At the rev-vdW-DF2 level, the reaction cyclo[C(CHCH)CHCHCHCH]* + O* → cyclo[C(CCH)CHCHCHCH]* + OH* on Mo(110) (remark: not checked against measurements) shows a ΔE_r (each adsorbed species calculated separately) of 0.73 eV. At the r2SCAN+rVV10//rev-vdW-DF2 level, the elementary step CH3C(O)CHC(CH2)O* + O* → CH2C(O)CHC(CH2)O* + OH* on Ru(10-15) (remark: not checked against measurements) shows a ΔE_r (each adsorbed species calculated separately) of -0.35 eV.